Simulation summary

At the DFT-r2SCAN level, CaCu2Pd2Zn2 [Imm2, orthorhombic] shows an average distance d_avg from Pd to the 11 nearest atoms of 2.772 Å.